| Crystal | Space group | Case | Functional | Remark | Hole effective mass (harmonic mean over directions) [m₀] |
|---|---|---|---|---|---|
| CS2 | Cmce | at 0.5 GPa | rVV10 | doubtful | 0.935 |